First-principles data

rhombohedral Al5Mo (space group No. 167), zinc incorporated on the molybdenum sublattice, 1 out of 8
functional: AM05
density of states within about 0.4 eV of the Fermi level: 0.326 states/eV per atom